DFT results

formula & symmetry & theory & remark & energy to give off solid Br [eV per atom] \\
\hline
CsSnBr3 & C2/m & r2SCAN+rVV10 & the crystal is unstable & 1.29 \\